Calculated properties

molybdenum triboride [No. 166] (+1.6% biaxial strain in the (0001) plane) was studied in PBEsol+DMFT, where its largest screened d-shell local moment in the paramagnetic phase equals 0.060 Bohr magnetons, its maximum instantaneous local moment of a d shell equals 1.716 Bohr magnetons and its mass enhancement m*/m equals 1.045.

Ti3Cu4 [No. 139] was studied in PBEsol+DMFT, where its largest screened d-shell local moment in the paramagnetic phase equals 0.380 Bohr magnetons, its maximum instantaneous local moment of a d shell equals 1.698 Bohr magnetons and its mass enhancement m*/m equals 1.341.

WMnO4 [No. 65] was studied in PBEsol+DMFT, where its largest screened d-shell local moment in the paramagnetic phase equals 4.482 Bohr magnetons and its maximum instantaneous local moment of a d shell equals 4.544 Bohr magnetons.

TiSiC2 [No. 115] (+1% uniaxial strain along [001]) was studied in PBEsol+DMFT, where its largest screened d-shell local moment in the paramagnetic phase equals 0.000 Bohr magnetons and its maximum instantaneous local moment of a d shell equals 1.461 Bohr magnetons.